Within r2SCAN+rVV10, the reaction BuSH → SBu* + H* (by S-H scission, on the surface's metal atoms; BuSH = butanethiol) on Cu(100), with half a layer of Cl in fourfold hollows (c(2×2)) (cell footprint 1.01 nm²) (remark: other bonds change too) is found to have a S-H distance at the transition state (a bond that the reaction breaks) of 1.76 Å and a lower bound on the transition state's imaginary frequency of 641 cm-1.